Crystal & System & Method & Remark & Interlayer spacing between cation layers 1 and 2 (numbered from the surface, averaged over both faces) [Å] & Interlayer spacing between cation layers 2 and 3 (numbered from the surface, averaged over both faces) [Å] & Interlayer spacing between cation layers 3 and 4 (numbered from the surface, averaged over both faces) [Å] & Interlayer spacing between cation layers 4 and 5 (numbered from the surface, averaged over both faces) [Å] \\
\hline
m-ZrO$_{2}$ (011) slab in vacuum (P21/c, 8 cation layers) & H$_{2}$O adsorbed on both faces, 2 per 38 Å² on each & r2SCAN+rVV10 & not checked against measurements & 1.566 & 2.127 & 1.578 & 2.142 \\